DFT results

formula; method; work of separation [J m-2]; shortest interfacial contact distance [angstrom]; contact potential [eV]
VH₂ (111) covered by Cu₃Al (100); r2SCAN+rVV10; 2.22; 1.83; 0.37
TiGa₃ (112) covered by ThNi₂ (101̄1); r2SCAN+rVV10; 2.75; 2.36; -0.82